Relaxed structures from a DFT study of the reaction Mo(CH2CHCH2)Cp(CO)2* → Mo(cyclo[CCHCHCHCH])(CH2CHCH2)(CO)2* + H* on Mo(321) precovered with 1.8 CH2CHCH2 per nm²

They can include metastable forms and reference structures, such as a clean host or a free molecule. Learned potentials proposed many of the starting structures, and made any amorphous part.

A slab (C9H15Mo99), relaxed in rev-vdW-DF2 with the first 45 atoms held:
123
Lattice="13.6343 0 0 -5.9991 12.2436 0 0 0 27.5" pbc="T T F"
Mo 0 0 6
Mo 2.363 1.36 6
Mo 4.727 2.721 6
Mo 7.09 4.081 6
Mo 9.453 5.442 6
Mo -1.818 6.802 6
Mo 0.545 8.162 6
Mo 2.909 9.523 6
Mo 5.272 10.883 6
Mo 9.271 0.291 6.841
Mo 11.635 1.652 6.841
Mo 0.364 3.012 6.841
Mo 2.727 4.373 6.841
Mo 5.09 5.733 6.841
Mo 7.453 7.093 6.841
Mo -3.818 8.454 6.841
Mo -1.454 9.814 6.841
Mo 0.909 11.175 6.841
Mo 4.908 0.583 7.683
Mo 7.272 1.943 7.683
Mo 9.635 3.304 7.683
Mo -1.636 4.664 7.683
Mo 0.727 6.025 7.683
Mo 3.09 7.385 7.683
Mo 5.454 8.745 7.683
Mo 7.817 10.106 7.683
Mo -3.454 11.466 7.683
Mo 0.545 0.875 8.525
Mo 2.909 2.235 8.525
Mo 5.272 3.595 8.525
Mo 7.635 4.956 8.525
Mo 9.998 6.316 8.525
Mo -1.272 7.677 8.525
Mo 1.091 9.037 8.525
Mo 3.454 10.397 8.525
Mo 5.817 11.758 8.525
Mo 9.817 1.166 9.366
Mo 12.18 2.526 9.366
Mo 0.909 3.887 9.366
Mo 3.272 5.247 9.366
Mo 5.636 6.608 9.366
Mo 7.999 7.968 9.366
Mo -3.272 9.328 9.366
Mo -0.909 10.689 9.366
Mo 1.454 12.049 9.366
Mo 3.084 0.118 10.219
Mo 5.453 1.476 10.228
Mo 7.818 2.837 10.216
Mo 10.179 4.193 10.213
Mo -1.083 5.552 10.217
Mo 1.277 6.916 10.226
Mo 3.639 8.278 10.226
Mo 6 9.64 10.219
Mo -5.277 11.004 10.219
Mo 12.385 0.414 11.071
Mo 1.122 1.786 11.08
Mo 3.469 3.138 11.053
Mo 5.838 4.502 11.067
Mo 8.211 5.862 11.055
Mo -3.062 7.218 11.058
Mo -0.7 8.572 11.063
Mo 1.664 9.947 11.074
Mo 4.029 11.298 11.074
Mo 8.003 0.701 11.914
Mo 10.353 2.048 11.864
Mo -0.929 3.402 11.865
Mo 1.446 4.77 11.933
Mo 3.809 6.131 11.896
Mo 6.186 7.51 11.925
Mo 8.555 8.87 11.902
Mo -2.738 10.216 11.872
Mo -0.384 11.555 11.859
Mo 6 2.328 12.734
Mo 3.658 0.972 12.768
Mo 8.366 3.673 12.777
Mo 10.742 5.029 12.762
Mo -0.527 6.403 12.762
Mo 1.857 7.771 12.793
Mo 4.188 9.142 12.796
Mo 6.56 10.498 12.783
Mo -4.704 11.851 12.776
Mo -0.232 9.418 13.45
Mo 12.873 1.301 13.465
Mo 1.599 2.64 13.475
Mo 3.981 4.013 13.504
Mo 6.406 5.332 13.466
Mo 8.714 6.684 13.471
Mo -2.584 8.046 13.462
Mo 2.122 10.778 13.478
Mo 4.507 12.162 13.465
Mo 6.758 8.325 14.237
Mo -4.513 9.679 14.237
Mo 6.206 0.148 14.336
Mo 8.55 1.519 14.278
Mo 10.924 2.905 14.281
Mo 4.352 6.889 14.333
Mo -2.164 11.083 14.281
Mo -0.392 4.317 14.379
Mo 1.9 5.669 14.383
C 5.232 4.901 15.436
H 4.621 3.936 15.539
H 6.305 4.644 15.632
H -1.823 6.172 15.962
C -1.816 3.994 16.225
C -1.196 5.302 16.174
C 7.161 1.031 16.252
H 10.707 4.042 16.3
H 2.783 5.139 16.316
C 0.235 5.458 16.304
C 4.73 5.985 16.282
C 3.288 6.143 16.262
C -1.004 11.966 16.283
H 0.566 6.506 16.378
H 4.391 0.607 16.529
H 6.662 1.977 16.508
C 0.425 12.046 16.497
H 8.216 1.003 16.599
H -1.462 11.02 16.637
H 0.973 11.139 16.76
H -1.385 3.246 16.904
H 0.737 4.79 17.016
H 5.37 6.452 17.036
H 2.848 6.855 16.97
